Computed values

Na3Li(SO4)2·6H2O (R3c) by r²SCANh => heat of formation -1.47 eV/atom